Computed values

compound	space group	functional	ε″ (interband, 0.5 eV)	ε″ (interband, 0.75 eV)	ε″ (interband, 1 eV)	ε″ (interband, 1.25 eV)	ε″ (interband, 1.5 eV)	ε″ (interband, 2 eV)
Sn<sub>2</sub>Au<sub>2</sub>Pd<sub>3</sub>	C2/m	r2SCAN	64	45	35	24	18	14